Computed values

According to r2SCAN+rVV10, C16H13ClO3S (P-1) has an electron occupation of the 2p subshell per carbon atom of 2.8, a VBM-referenced center of mass of the occupied C 2p partial DOS of -4.75 eV, an electron occupation of the 1s subshell per hydrogen atom of 0.7, a VBM-referenced center of mass of the occupied H 1s partial DOS of -5.35 eV, an electron occupation of the 2p subshell per oxygen atom of 4.5 and a VBM-referenced center of mass of the occupied O 2p partial DOS of -4.18 eV.